Simulation summary

crystal & symmetry & system & functional & remark & result & measured \\
\hline
ZrIrPt2 & P4/mmm & Na atom occupying a Zr lattice site (NaZr), 1 in 8 & DFT (r2SCAN) & - & lattice constant a 3.963 Å; lattice constant c 4.033 Å; mean distance from the doped site to its 12 nearest neighbours 2.825 Å; change in volume per atom -0.670 % & - \\
hexagonal Mn3Ge & - & Co atom occupying a Ge lattice site (CoGe), 1 in 6 & DFT (r2SCAN) & - & lattice constant a 5.264 Å; lattice constant c 4.270 Å; mean distance from the doped site to its 12 nearest neighbours 2.607 Å; change in volume per atom -8.815 % & - \\
KGeTe3 & P-1 & Ba atom occupying a K lattice site (BaK), 1 in 6 & DFT (r2SCAN) & - & lattice constant a 7.372 Å; lattice constant b 7.685 Å; lattice constant c 8.063 Å; mean distance from the doped site to its 7 nearest neighbours 3.671 Å; change in volume per atom 0.256 % & - \\
Au2SnBi2 & P21/m & - & DFT (PBEsol) & - & lattice constant a 5.729 Å; lattice constant b 4.316 Å; lattice constant c 10.52 Å; density 11.89 g/cm³; mean distance to the nearest neighbour 2.800 Å; β of the conventional cell 91.77 ° & - \\
Al2O3 & P21/c & P atom occupying an O lattice site (PO) (site 1 of 3), 4.17% P & DFT (r2SCAN) & - & lattice constant a 3.162 Å; lattice constant b 12.44 Å; lattice constant c 5.250 Å; mean distance from the doped site to its 3 nearest neighbours 2.385 Å; change in volume per atom 4.125 % & - \\
Ti4AuGa3 & P4/mmm & Ge substituting for Ga (site 2 of 2), 1 in 12 & DFT (r2SCAN) & - & lattice constant a 2.817 Å; lattice constant c 15.84 Å; mean distance from the doped site to its 12 nearest neighbours 2.789 Å; change in volume per atom -0.036 % & - \\
V2MnPd8 & - & thin (100)-oriented layer, about 13 Å thick (on the ordered crystal's own axes) & DFT (PBEsol) & doubtful & lattice constant a 3.866 Å; lattice constant b 6.113 Å; mean distance to the nearest neighbour 2.563 Å; height between the outermost atoms 11.84 Å & - \\
Zn7Al & Fm-3m & Ge substituting for Al, 1 in 4 & DFT (r2SCAN) & - & lattice constant a 7.779 Å; mean distance from the doped site to its 12 nearest neighbours 2.780 Å; change in volume per atom 0.647 % & - \\
ZnIn2Se4 & I41/amd & Ag atom occupying a Zn lattice site (AgZn), 1 in 4 & DFT (r2SCAN) & - & lattice constant a 7.911 Å; lattice constant c 11.27 Å; mean distance from the doped site to its 4 nearest neighbours 2.602 Å; change in volume per atom 1.154 % & - \\
MgHg2ZnTe4 & R3m & - & DFT (r2SCAN) & - & lattice constant a 4.552 Å; lattice constant c 44.54 Å & - \\
PbMn2Br6 & - & Cl atom occupying a Br lattice site (ClBr) (next to 3 Mn) in a sheet, 1 in 18 & DFT (r2SCAN) & - & lattice constant a 3.992 Å; lattice constant b 21.36 Å; height between the outermost atoms 3.325 Å; mean distance from the doped site to its 3 nearest neighbours 2.571 Å; change in area per atom -0.555 % & - \\
GaPO2S2 & P1 & - & hybrid DFT (HSE06) & - & lattice constant a 5.152 Å; lattice constant b 5.395 Å; lattice constant c 5.457 Å & - \\
Mg3Co4Si4 & I-43m & Cd atom occupying a Mg lattice site (CdMg), 1 in 12 & DFT (r2SCAN) & - & lattice constant a 6.848 Å; mean distance from the doped site to its 8 nearest neighbours 2.805 Å; change in volume per atom 0.277 % & - \\
FePt2Ni & P4mm & Zn substituting for Fe, 1 in 8 & DFT (r2SCAN) & doubtful: the cells may differ in a second way, such as a distortion that only some of them made, so their differences needn't come from the stated change & lattice constant a 2.752 Å; lattice constant c 7.119 Å; mean distance from the doped site to its 12 nearest neighbours 2.631 Å & - \\
Cd4MgS3Te2 & Cm & - & hybrid DFT (HSE06) & - & lattice constant a 14.37 Å; lattice constant b 4.335 Å; lattice constant c 10.61 Å; density 4.777 g/cm³; mean distance to the nearest neighbour 2.576 Å; β of the conventional cell 119.8 ° & - \\
Cr2MoVN4 & P-6m2 & Al substituting for Cr, 25% Al & DFT (r2SCAN) & - & lattice constant a 2.783 Å; lattice constant c 10.41 Å; mean distance from the doped site to its 6 nearest neighbours 1.993 Å; change in volume per atom 0.525 % & - \\
CsMnCrF6 & P312 & - & DFT (r2SCAN) & - & lattice constant a 5.450 Å; lattice constant c 6.441 Å & - \\
Ti2FeCoSb2 & R3m & - & DFT (r2SCAN) & doubtful & lattice constant a 4.172 Å; lattice constant c 20.61 Å & - \\
alpha-TeO2 & P41212 & - & DFT (r2SCAN) & - & lattice constant a 4.845 Å; lattice constant c 7.701 Å & a = 4.81, c = 7.613 Å (paratellurite, tetragonal) \\
Nb2Pd9Bi & P4/mmm & Sc atom occupying a Nb lattice site (ScNb), 1 in 4 & DFT (r2SCAN) & - & lattice constant a 3.987 Å; lattice constant c 12.12 Å; mean distance from the doped site to its 12 nearest neighbours 2.803 Å; change in volume per atom -0.096 % & - \\
HfPo & Fm-3m & - & DFT (r2SCAN) & - & lattice constant a 6.006 Å; density 11.88 g/cm³; mean distance to the nearest neighbour 3.003 Å; shortest distance between two atoms 3.003 Å & - \\
SrRuOsO6 & P312 & S atom occupying an O lattice site (SO), 16.7% S & DFT (r2SCAN) & doubtful & lattice constant a 5.376 Å; lattice constant c 5.424 Å; mean distance from the doped site to its 2 nearest neighbours 2.312 Å; change in volume per atom 8.015 % & - \\
Be12Au & I4/mmm & Li substituting for Au, 1 in 4 & DFT (r2SCAN) & - & lattice constant a 7.332 Å; lattice constant c 4.239 Å; mean distance from the doped site to its 20 nearest neighbours 2.694 Å; change in volume per atom -0.264 % & - \\
Hf3Pd3Zn2 & P63/mcm & In atom occupying a Zn lattice site (InZn), 1 in 8 & DFT (r2SCAN) & - & lattice constant a 7.866 Å; lattice constant c 5.213 Å; mean distance from the doped site to its 8 nearest neighbours 2.763 Å; change in volume per atom 1.186 % & - \\